Computed values

YPd5Al2 (I4/mmm) / GGA-PBEsol / density of states within about 0.2 eV of the Fermi energy 0.264 states/eV per atom
Mg2AlO4 (No. 139) / r²SCAN / density of states within about 0.2 eV of the Fermi energy 0.555 states/eV per atom
Ba4MgAgSn4 (No. 8) / GGA-PBEsol / density of states within about 0.2 eV of the Fermi energy 0.470 states/eV per atom
CaIr2In2 (No. 139), uniaxial strain ε = +3% along [001] / r²SCAN / density of states within about 0.2 eV of the Fermi energy 0.436 states/eV per atom / ΔE vs. the undeformed cell 5.062 meV/atom / uniaxial stress σ (positive in tension) 2.552 GPa
MnFeZrGe2 (No. 119), ε_biax = +1% in the (110) plane / GGA-PBEsol / density of states within about 0.2 eV of the Fermi energy 0.660 states/eV per atom / DOS spin polarization near E_F -27.16 % / maximum site-projected spin moment 2.365 μ_B / ΔE vs. the undeformed cell 2.673 meV/atom / ⟨σ_∥⟩ (tension positive) 2.922 GPa
ZnRhTe (No. 216), fixed MnRhTe cell / r²SCAN / density of states within about 0.2 eV of the Fermi energy 0.455 states/eV per atom / mean Fermi speed 6.534 10⁵ m/s
3R-NbS2 (No. 160), uniaxial strain ε = +2% along [11-20] / TASK (remark: doubtful: the average over energy may be far from the value at the Fermi level itself, and can even change the other way) / density of states within about 0.2 eV of the Fermi energy 0.891 states/eV per atom
ordered Hf0.5Ti0.5PdGe2 (No. 99) / HISS / density of states within about 0.2 eV of the Fermi energy 0.442 states/eV per atom / G_Hill 67.00 GPa / Young's modulus (Voigt–Reuss–Hill average) 172.6 GPa / second-order elastic constant C11 208.0 GPa / second-order elastic constant C12 109.1 GPa / second-order elastic constant C13 94.50 GPa
ScNbRuIn (No. 99), uniaxial strain ε = +1.6% along [100] / r²SCAN / density of states within about 0.2 eV of the Fermi energy 0.754 states/eV per atom / mean Fermi speed 2.528 10⁵ m/s / ΔE vs. the undeformed cell 2.898 meV/atom / uniaxial stress σ (positive in tension) 3.128 GPa
Sc5SeS4 (Immm), -1.5% uniaxial strain along [100], other dimensions held / HSEsol / density of states within about 0.2 eV of the Fermi energy 0.413 states/eV per atom / ΔE vs. the undeformed cell 2.165 meV/atom / uniaxial stress σ (positive in tension) -2.731 GPa
ScTa6Nb2 (No. 164), uniaxial strain ε = -1% along [11-20] / r²SCAN / density of states within about 0.2 eV of the Fermi energy 1.126 states/eV per atom / ΔE vs. the undeformed cell 0.674 meV/atom / uniaxial stress σ (positive in tension) -1.143 GPa
Ge3Se (Cmcm) / HSE / density of states within about 0.2 eV of the Fermi energy 0.368 states/eV per atom